Simulation summary

fluorinated α-Al2O3(0001) (15.3 bridging F/nm²), surface O atom (bonded to 4 Al; 2.1 Å below the surface's top heavy atom; one of 21 alike); r2SCAN ΔSCF on r2SCAN+rVV10 geometries (remark: its lab check passed, but had no case like this); vacuum-referenced O 1s core-level binding energy calibrated against one experimental peak: 538.25 eV
SrNi2P4 (Fddd), r2SCAN-optimized geometry with lattice parameters a < b < c; LAK + Boltzmann transport with a constant relaxation time (remark: the same calculation in r2SCAN missed its lab check on Hall coefficients for a constant mean free path); ordinary Hall coefficient R0 at 295 K in a weak field parallel to a (negative for electron-like carriers): 0.652 ×10⁻¹⁰ m³/C; ordinary Hall coefficient for B ∥ b and ωcτ ≪ 1 at 295 K (RH < 0 for electrons): -6.60 ×10⁻¹⁰ m³/C; 295 K low-field ordinary Hall coefficient (B along c, electrons negative, holes positive): 5.03 ×10⁻¹⁰ m³/C; direction-averaged ordinary low-field Hall coefficient RH at 295 K (negative for electrons): -0.306 ×10⁻¹⁰ m³/C
slab of GaN with Si3N4-covered polar faces, N atom (bonded to 3 Si at 1.69 to 2.14 Å; 2.7 Å from the defect's centre; 3.4 Å into the amorphous Si3N4 from the interface at the Ga face (0001) of GaN) at an N vacancy (charge -1; 3.7 Å into the amorphous Si3N4 from the interface at the Ga face (0001) of GaN) in a stack; HSE06 ΔSCF (remark: atoms' shifts narrowly missed their lab check; one small model of the interface; includes a wider rearrangement of the stack; atoms move off their sites; not converged with the cell's size); N 1s BE shift vs. the same atom without the defect: -1.53 eV
initially bare TiN(100) after substitution of 11.2 N per nm², each by 2 O, removal of one surface atom as Ti(g), simulation cell with a 0.71 nm² cross-section parallel to the surface; r2SCAN+rVV10 (remark: not checked against measurements; a rebuilt layer, which a real surface needn't reach; an upper bound); removal energy at the easiest site found, with any ligands taken from the surface: 7.89 eV
Si(100)-(2×1) with each dimer carrying OH on one atom and H on the other, OH always on the same side of the row, reaction O-H* + O-MoO2Cl* → (O)2MoO2* + HCl (later ligand exchange; following O-H* + MoO2Cl2 → O-MoO2Cl* + HCl; the grafted Mo is bonded to one O of the surface), cell cross-section 1.18 nm² parallel to the surface; transition-state theory on ωB97M-V//r2SCAN+rVV10 with a CCSD(T) cluster correction (remark: r2SCAN+rVV10 missed its lab check on barriers); log10 k (k in s⁻¹) at 100 °C: 1.3; log10 k (k in s⁻¹) at 200 °C: 3.6; log10 k (k in s⁻¹) at 300 °C: 5.0; log10 k (k in s⁻¹) at 400 °C: 6.0
hexagonal gallium nitride, Sc replacing Ga (ScGa), direction-averaged, at a neutral defect density of 1e20 cm^-3; HSE06 (partly with r2SCAN force constants) + T-matrix and Boltzmann transport (remark: the same calculation in r2SCAN missed its lab check; from a small supercell, whose images affect the defect strongly); κph at T = 200 K: 267 W/m-K; κph at T = 400 K: 133 W/m-K; κph at T = 600 K: 88.6 W/m-K
amorphous Si3N4, surface groups: 4.3 NH2/nm² + 4.3 NH/nm², reaction C5H7O2* + H* → Hacac at a full inhibitor layer of acetylacetone (enol) (bound by Hacac + NH2* → C5H7O2* + NH3; 3.4 per nm²), cell footprint 1.16 nm²; ωB97M-V//r2SCAN+rVV10 (remark: r2SCAN+rVV10 missed its lab check on layers' densities and losses; a higher saddle may lie on the way; from a constrained structure, not a true saddle; its edge-sharing tetrahedra may be unusually reactive; one patch of a glass that a learned potential made; the slab has a lower form); activation energy barrier: 4.45 eV
α-quartz SiO2(0001) with 9.7 OH per nm², all in geminal Si(OH)2 pairs, etch step (*O)2Si(OH)2 + HI(g) → (*O)2SiI(OH) + H2O(g) (HI replacing OH), simulation cell with a 1.44 nm² cross-section parallel to the surface; HSE06-D3(BJ)//r2SCAN+rVV10 (remark: r2SCAN+rVV10 missed its lab check on barriers; a higher saddle may lie on the way; the saddle covers only a later part of the step; the saddle covers only part of the step); reverse barrier height referenced to the adsorbed products: 0.84 eV
O-deficient, Gd-doped monoclinic Hf0.5Zr0.5O2 (P21/c), 6.25% of cation sites holding Gd and 1.56% of O sites empty for charge neutrality, +3% biaxial strain relative to the polar phase's (111) plane, lowest-energy orientation for this phase, one Hf15Zr15Gd2O63 SQS cell; DFT-LDA (remark: not checked against measurements); shortest edge length of the pseudo-cubic unit cell: 4.962 Å; length of the middle pseudocubic axis: 5.113 Å; long-axis lattice parameter of the pseudocubic cell: 5.311 Å
amorphous Zn2SiO4, reaction Zn-O + H2O → Zn-OH + H-O of one molecule with one Zn-O bond, lowest found in a search over such bonds; rev-vdW-DF2 on r2SCAN+rVV10 geometries (remark: the same calculation in r2SCAN+rVV10 missed its lab check on reaction energies; a learned potential made the glass; the search is unsure in glasses with a metal; includes a settling of the glass itself); reaction energy relative to the gas-phase molecule and the pristine glass (negative = exothermic): -1.25 eV
monoclinic (P21/c) Hf0.5Zr0.5O2 with Sc on 12.5% of the cation sites and compensating vacancies on 3.12% of the O sites, stress-free, one quasi-random Hf14Zr14Sc4O62 cell; r2SCAN+rVV10; ECN(Sc): 6.2; mean bond distance of Sc to its bonded neighbours: 2.122 Å; ECN(Hf): 6.5; mean bond distance of Hf to its bonded neighbours: 2.118 Å; ECN(Zr): 6.6; mean bond distance of Zr to its bonded neighbours: 2.135 Å
zinc-blende aluminum arsenide (F-43m), complex formed by O replacing As and C replacing As (OAs–CAs), most stable configuration of each charge state; HSE06 hybrid DFT (remark: the pair may not be bound; not checked against measurements); E_f(strained) − E_f(unstrained) for q = -2 at EF = E_VBM, hydrostatic ΔV/V0 = -1.5%: -383 meV; E_f(strained) − E_f(unstrained) for q = -2 at EF = E_VBM, hydrostatic ΔV/V0 = +1.5%: 364 meV; formation energy shift for q = -2 at EF = EV under -2% in-plane biaxial strain on (001), energetically preferred orientation: -954 meV; formation energy shift for q = -2 at EF = EV under +2% in-plane biaxial strain on (001), energetically preferred orientation: 133 meV; change in defect formation energy at -1% strain under uniaxial stress along [110] for charge state -2, most favorable orientation, Fermi level at the VBM: -314 meV; change in defect formation energy at +1% strain under uniaxial stress along [110] for charge state -2, most favorable orientation, Fermi level at the VBM: -14 meV
an isolated pair of neutral Nb and Cs atoms, lowest electronic state found, relative to the separate atoms; scalar-relativistic PBE0 (remark: not checked against measurements); interatomic potential energy U(r) at r = 2.4 Å: 0.302 eV; interatomic potential energy U(r) at r = 2.6 Å: -0.402 eV; interatomic potential energy U(r) at r = 2.8 Å: -0.686 eV
clean (110)-oriented RuAl surface, intact adsorbed AsH3, 1.00 nm⁻² coverage; r2SCAN on r2SCAN+rVV10 geometries (remark: at best metastable, as a reacted form is lower); work function of the adsorbate-covered surface: 4.28 eV
HfSb (Cmcm), r2SCAN-optimized geometry with lattice parameters a < b < c; r2SCAN meta-GGA; G/A (ballistic) across (111): 0.274 ×10¹⁵ S/m²
Si-N cleavage reaction in silicon nitride wet etching by aqueous OH⁻ (model cluster Si(NH2)3-N(SiH3)2), microsolvated by 3 extra waters, 1 mol/L etchant, associative route; LC-ωPBE-D3(BJ)/SMD//B3LYP-D4 (remark: this method missed its lab check; the change with temperature is unreliable; ωB97M-V's Si-N barriers are far below those from measured etch rates); log10 of the per-bond transition state theory rate in s⁻¹ at 80 °C in 1 M etchant: 1.2
hydroxylated (111) surface of bixbyite In2O3 with a bridging OH density of 3.4 nm⁻², band of the O-H stretch of weakly hydrogen-bonded OH bonded to three In (the lower in wavenumber of 2 such; one mode per cell) at the reacting site after the step O-H* + HfCl4 → O-HfCl3* + HCl, cell covering 1.8 square nanometres; r2SCAN+rVV10 (remark: not checked against measurements; the product may have lower forms); infrared band strength per cell for out-of-plane polarisation: 140 km/mol
the reaction CHNH* → CNH* + H* on Al-terminated Al3Ti(110); harmonic transition-state theory on RPBE//rev-vdW-DF2; 200 °C forward rate constant, log10(k/s⁻¹): 4.7; 300 °C forward rate constant, log10(k/s⁻¹): 6.3; 400 °C forward rate constant, log10(k/s⁻¹): 7.4; log₁₀(k_−1/s⁻¹), reverse step, per site with θ = 1 for each reacting adsorbate, T = 300 °C: 10.1
substitutional fluorine impurity (F_O) in an amorphous oxide of Ga and Zn in the atomic ratio 1:1, charge -1, as a fluoride ion, with two electrons trapped near it, with F bonded to Zn at 1.98 Å, Zn at 2.09 Å, Zn at 2.11 Å; r2SCAN meta-GGA (remark: a learned potential made the glass); highest harmonic vibrational frequency of the defect atoms (host fixed): 373 cm^-1; Bader charge q_Bader of that F: -0.79 e
Ta(cyclo[CCHCHCHCH]) adsorbed on N-terminated ε-TaN(10-11); rev-vdW-DF2; net Bader charge of the adsorbate: 0.29 e; work function shift on adsorption at 1 adsorbate per 1.12 nm²: -0.49 eV; upper end of the adsorbate's harmonic vibrational spectrum: 3139 cm^-1
hydroxylated (-111) surface of monoclinic HfO2 with 2.3 terminal and 2.3 bridging OH groups per nm², surface Hf atom (bonded to 6 O, and to O of the adsorbate; 1.6 Å below the adsorbate-free surface's top heavy atom) beside the adsorbed product of the step O-Hf(MeCp)2(OMe)* + H2O → O-Hf(MeCp)2(OH)* + MeOH (earlier: Hf(MeCp)2Me(OMe) binds at O-H and loses Me as CH4), 0.76 nm⁻² coverage; PBEsol ΔSCF on r2SCAN+rVV10 geometries (remark: its lab check passed, but had no case like this; the product may have lower forms; less sure for a transition metal in a compound); Hf 4f7/2 CLS relative to the substrate component: 0.13 eV
aqueous equilibrium [Cu(C6H5O7)(H2O)3]⁻ ⇌ [Cu(C6H5O7)(OH)(H2O)]²⁻ + H2O + H⁺, ligand, in any protonation state: citrate; r2SCAN-D4/SMD//B3LYP-D4 with no outer waters and a literature proton hydration energy (remark: the same calculation in ωB97M-V/SMD missed its lab check; the method's mean absolute error on like measurements is 4.0 log units); pKa (25 °C): 8.9
clean, flat Si-terminated B20-CoSi(201) surface, termination whose next layer down is (Si) at a depth of 0.37 Å, minimal surface unit cell; LAK + Boltzmann transport (remark: the same calculation in r2SCAN missed its lab check on pure metals; leaves out conduction by topological surface states; a lower electronic state was found but not used); surface diffuseness 1 − p (0 = fully specular): 0.284; resistivity increase due to surface scattering times film thickness, per surface, for thick films, averaged over the direction of current flow: 67.10 μΩ cm nm; (ρ − ρ_bulk)·d per surface of a thick film, current parallel to [010]: 40.24 μΩ cm nm; (ρ − ρ_bulk)·d per surface of a thick film, current parallel to [10-2]: 94.11 μΩ cm nm; degree of diffuse electron scattering 1 - p without relaxation (0 when purely specular): 0.273; slope of film resistivity versus inverse thickness per surface, thick-film limit, if surface scattering were fully diffuse: 236.25 μΩ cm nm
amorphous In-Ga-Zn oxide (In:Ga:Zn = 4:1:1), Zn atom (bonded to 4 O; 2.48 Å from the defect) at interstitial H (charge -1; as a hydroxyl; nearest metals In at 2.4 Å, Zn at 2.5 Å, In at 2.5 Å, In at 2.8 Å and In at 2.9 Å); HSE06 on r2SCAN geometries (remark: such values missed their lab check; a learned potential made the glass; metals trap two of the electrons, and in HSE06 such forms are almost never as stable as charge +1; includes a lasting rearrangement of the glass); nuclear quadrupole coupling constant C_Q of ⁶⁷Zn: 32.7 MHz